Calculated properties

ZrRhAs (space group F-43m) / HSE / calculated minimum vertical gap between the valence and conduction bands: 1.98 eV
ThPt3 (space group P63/mmc, #194) / r²SCAN / magnetic moment: 0.00 Bohr magnetons per atom